Simulation summary

With r²SCAN+rVV10 shifted to the HSE06 gap, we obtain for C₁₃H₁₃ClN₄O (#2) a zero-frequency electronic refractive index of 1.83, a high-frequency dielectric constant ε_∞ of 3.35, a RI at 589 nm of 1.90, a birefringence Δn at long wavelengths of 0.391, a Δn(589 nm) of 0.472 and an Abbe no. of 16. With r²SCAN+U shifted to the HSE06 gap, we obtain for Ca₂NiO₆Po (#14) a zero-frequency electronic refractive index of 2.22, a high-frequency dielectric constant ε_∞ of 4.93, a RI at 589 nm of 2.42, a birefringence Δn at long wavelengths of 0.023, a Δn(589 nm) of 0.028 and a lowest photon energy with direct absorption coefficient α_dir ≥ 1 μm⁻¹ of 2.48 eV. Calculations on Ba₂CsO₅U (#71) with r²SCAN+U shifted to the HSE06 gap yield a zero-frequency electronic refractive index of 1.92, a high-frequency dielectric constant ε_∞ of 3.68, a RI at 589 nm of 1.96, a birefringence Δn at long wavelengths of 0.077, a Δn(589 nm) of 0.082 and an Abbe no. of 34. Calculations on Cl₂ILa₂N (#12) with r²SCAN+rVV10 shifted to the HSE06 gap yield a zero-frequency electronic refractive index of 2.12, a high-frequency dielectric constant ε_∞ of 4.50, a RI at 589 nm of 2.20, a birefringence Δn at long wavelengths of 0.059, a Δn(589 nm) of 0.074 and an Abbe no. of 17.